DFT results

According to DFT (LDA), MnNiPdSe6 (P312) (remark: not the ground state) has a DOS within ~0.2 eV of E_F of 0.466 states/eV per atom, a DOS spin polarization near E_F of -9.62 % and a maximum atom-resolved spin moment of 2.715 Bohr magnetons.
According to DFT-r2SCAN, GaAl3N2Bi2 (Cmm2) (on the lattice of GaAl3N2Sb2) has a DOS within ~0.2 eV of E_F of 0.215 states/eV per atom.
At the MS2 level, the calcium silver zinc silicide CaAgZnSi2 (I-4m2) (+3% biaxial strain in the (001) plane) shows a DOS within ~0.2 eV of E_F of 0.221 states/eV per atom.
At the DFT-r2SCAN level, rutile-type WO2 (-0.5% biaxial strain in the (100) plane) shows a DOS within ~0.2 eV of E_F of 0.236 states/eV per atom, a direction-averaged Drude plasma frequency of 4.053 eV, a ρ_0λ averaged over transport directions of 17.92 10⁻¹⁶ Ω m², an energy relative to the unstrained structure of 0.703 meV atom⁻¹ and an average in-plane stress (tensile positive) of -2.047 GPa.
At the DFT-r2SCAN level, gamma′-TaCo3 (+1.6% biaxial strain in the (111) plane) shows a DOS within ~0.2 eV of E_F of 0.717 states/eV per atom, a mean Fermi speed of 2.895 10⁵ m/s, an energy relative to the unstrained structure of 10.59 meV atom⁻¹ and an average in-plane stress (tensile positive) of 8.737 GPa.
At the DFT (LDA) level, the zirconium titanium silicide ZrTiSi4 (C2/m) shows a DOS within ~0.2 eV of E_F of 0.663 states/eV per atom.
At the HSEsol+SOC level, the magnesium indium nitride Mg6In2N (Fm-3m) shows a DOS within ~0.2 eV of E_F of 0.393 states/eV per atom.
According to r²SCAN+SOC, the tantalum zirconium carbide TaZrC (P31m) has a DOS within ~0.2 eV of E_F of 0.639 states/eV per atom.